Simulation summary

DFT-r2SCAN run on Pd2RhSbTe2 (Pnma), (013) surface (remark: perhaps lowered by a distortion) finished: surface energy = 0.54 J/m2
DFT (LDA) run on cubic Co3NiSi8 (Pm-3m) finished: rigidity modulus = 84 GPa, elastic modulus (E) = 222 GPa